DFT results

compound, symmetry, system, functional, E_vac − EF [eV]
tetragonal CoIn2, "I4/mcm, No. 140", "(101) surface, 8.4 Å thick film", r²SCAN, 4.37